{"compound": "Sr2Ca2Bi2O", "space_group": "I4/mmm", "method": "G0W0 with spin-orbit coupling", "calculated bandgap energy [eV]": 1.31}